- indium arsenide (InAs), Pb_In defect, in the q = +1 charge state: GGA-PBEsol (remark: the host's gap nearly or wholly closes in this functional) Pb–As stretching force constant for the 4 nearest As neighbors 5.0 eV/Å²